{"compound": "AuSbO3", "space_group": "C2/m", "system": "substitutional iron on the antimony site (Fe_Sb)", "method": "r²SCAN with HSE06 band edges", "remark": "The perfect crystal gains by a distortion that a defect or a carrier set off in another calculation, so it is probably unstable at 0 K, and these numbers are for the undistorted form", "ε(−/0) − Ev [eV]": 0.23, "Ec − ε(−/0) [eV]": 0.29}
{"compound": "Cu2MgSiS4", "space_group": "I-42m", "system": "silicon monovacancy (V_Si)", "method": "DFT-HSE06", "ε(4−/3−) − Ev [eV]": 2.44}
{"compound": "AgIn(SO4)2", "space_group": "C2/m", "system": "oxygen monovacancy (V_O), on the 4i (0.27, 0, 0.11) site", "method": "r²SCAN with HSE06 band edges", "remark": "further charges may be stable", "ε(0/2+) − Ev [eV]": 0.54, "Ec − ε(0/2+) [eV]": 3.77}
{"compound": "Ba5SnTe6", "space_group": "C2/m", "system": "barium monovacancy (V_Ba), Wyckoff position 2a (0, 0, 0)", "method": "r²SCAN+rVV10 with HSE06 band edges", "remark": "further charges may be stable", "ε(2+/4+) − Ev [eV]": 0.35, "Ec − ε(2+/4+) [eV]": 1.95}
{"compound": "YSbS3", "space_group": "P21/m", "system": "sulfur monovacancy (V_S), Wyckoff position 2e at (0.46, 0.25, 0.33)", "method": "DD-RSH-CAM", "ε(0/2+) − Ev [eV]": 0.82, "Ec − ε(0/2+) [eV]": 0.65}
{"compound": "CuCdGaS3", "space_group": "Cm", "system": "Cu on Cd's site", "method": "DFT-HSE06", "ε(−/0) − Ev [eV]": 0.20, "Ec − ε(−/0) [eV]": 1.21}
{"compound": "In2Ge2O7 (indium digermanate)", "space_group": "Fd-3m", "system": "germanium monovacancy (V_Ge)", "method": "r²SCAN with HSE06 band edges", "ε(3+/4+) − Ev [eV]": 0.85, "Ec − ε(3+/4+) [eV]": 2.23}
{"compound": "zincblende GeSi", "space_group": "F-43m", "system": "substitutional nickel on the silicon site (Ni_Si)", "method": "DFT-HSE06", "remark": "further charges may be stable", "ε(−/0) − Ev [eV]": 0.46, "Ec − ε(−/0) [eV]": 0.64}
{"compound": "HgIn4As4Se", "space_group": "R3m", "system": "arsenic-on-selenium antisite (As_Se)", "method": "DFT-HSE06", "ε(−/0) − Ev [eV]": 0.03, "Ec − ε(−/0) [eV]": 0.27}
{"compound": "GeAsSe", "space_group": "C2/m", "system": "arsenic monovacancy (V_As)", "method": "DFT-HSE06", "ε(0/+) − Ev [eV]": 0.26, "Ec − ε(0/+) [eV]": 0.83, "ε(−/0) − Ev [eV]": 0.46, "Ec − ε(−/0) [eV]": 0.62}
{"compound": "Ge2SeS", "space_group": "Pmc21", "system": "substitutional fluorine on the selenium site (F_Se)", "method": "DD-RSH-CAM", "ε(−/+) − Ev [eV]": 1.07, "Ec − ε(−/+) [eV]": 0.44}
{"compound": "CuHg2InS4", "space_group": "Pmn21", "system": "N on S's site, site 2a at 0 0.16 0.65", "method": "DFT-HSE06", "ε(−/0) − Ev [eV]": 0.24, "Ec − ε(−/0) [eV]": 0.48}
{"compound": "Sr2Zr3O8", "space_group": "C2/m", "system": "oxygen self-interstitial (O_i)", "method": "r²SCAN with HSE06 band edges", "remark": "further charges may be stable", "ε(2+/3+) − Ev [eV]": 0.46}
{"compound": "In2AsP", "space_group": "I-42d", "system": "arsenic monovacancy (V_As)", "method": "DFT-HSE06", "remark": "further charges may be stable", "ε(+/3+) − Ev [eV]": 0.14, "Ec − ε(+/3+) [eV]": 0.77, "ε(−/+) − Ev [eV]": 0.88, "Ec − ε(−/+) [eV]": 0.03}
{"compound": "BaNb2O4", "space_group": "Pbcm", "system": "Cl on O's site, site 4d at 0.48 0.65 0.25", "method": "r²SCAN with HSE06 band edges", "ε(0/+) − Ev [eV]": 0.60, "Ec − ε(0/+) [eV]": 0.86, "ε(−/0) − Ev [eV]": 0.70, "Ec − ε(−/0) [eV]": 0.76}
{"compound": "ScGeSbO6", "space_group": "P42nm", "system": "antimony monovacancy (V_Sb)", "method": "r²SCAN with HSE06 band edges", "ε(2+/3+) − Ev [eV]": 0.97, "Ec − ε(2+/3+) [eV]": 2.82}
{"compound": "Fr2ZrW3O12", "space_group": "C2", "system": "Zr on W's site, site 4c at 0.25 0.73 0.98", "method": "r²SCAN with HSE06 band edges", "ε(+/2+) − Ev [eV]": 0.92, "Ec − ε(+/2+) [eV]": 3.46}
{"compound": "BaZnSnS4", "space_group": "Fdd2", "system": "Ba vacancy, site 8a at 0 0 0.5", "method": "r²SCAN+rVV10 with HSE06 band edges", "remark": "further charges may be stable", "ε(2+/4+) − Ev [eV]": 0.34, "Ec − ε(2+/4+) [eV]": 3.07, "ε(0/2+) − Ev [eV]": 0.40, "Ec − ε(0/2+) [eV]": 3.01}
{"compound": "chalcopyrite zinc germanium diarsenide", "space_group": "I-42d", "system": "germanium self-interstitial (Ge_i)", "method": "DFT-HSE06", "ε(0/2+) − Ev [eV]": 0.72, "Ec − ε(0/2+) [eV]": 0.32}
{"compound": "ZrO2", "space_group": "Pca21", "system": "W on Zr's site", "method": "r²SCAN with HSE06 band edges", "remark": "further charges may be stable", "ε(3−/−) − Ev [eV]": 4.79, "Ec − ε(3−/−) [eV]": 0.71, "ε(4−/3−) − Ev [eV]": 5.21, "Ec − ε(4−/3−) [eV]": 0.28}
{"compound": "wadsleyite (dimagnesium silicate)", "space_group": "Imma", "system": "substitutional nitrogen on the oxygen site (N_O), 8h position, fractional coordinates 0, 0.01, 0.26", "method": "r²SCAN with HSE06 band edges", "ε(0/+) − Ev [eV]": 1.39, "Ec − ε(0/+) [eV]": 5.24}
{"compound": "LiNbO2 (lithium niobite)", "space_group": "P63/mmc", "system": "substitutional fluorine on the oxygen site (F_O)", "method": "r²SCAN with HSE06 band edges", "remark": "further charges may be stable", "ε(0/+) − Ev [eV]": 1.45, "Ec − ε(0/+) [eV]": 0.95, "Ec − ε(−/0) [eV]": 0.76}
{"compound": "β-Ga2O3", "space_group": "C2/m", "system": "interstitial Ga", "method": "DFT-HSE06", "ε(+/3+) − Ev [eV]": 3.55, "Ec − ε(+/3+) [eV]": 0.66}
{"compound": "Al2Ge2O7", "space_group": "C2/c", "system": "interstitial O", "method": "DFT-HSE06", "ε(+/2+) − Ev [eV]": 0.57, "Ec − ε(+/2+) [eV]": 5.06}